First-principles data

PBE0-D3(BJ)//ωB97X-D3(BJ) predicts that the gas-phase dissociative ionization e⁻ + SnH(OMe)2 → SnH(OMe) + OCH3⁺ (rearranged) + 2 e⁻ (remark: not checked against measurements) has an E_th (thermochemical, 0 K) of 9.04 eV.

B2GP-PLYP-D3(BJ)//ωB97X-D3(BJ) predicts that dissociative ionization of gaseous CuCl(NH3) to CuCl⁺ + NH3 + 2e⁻ by electron impact (remark: not checked against measurements) has an E_th (thermochemical, 0 K) of 11.98 eV.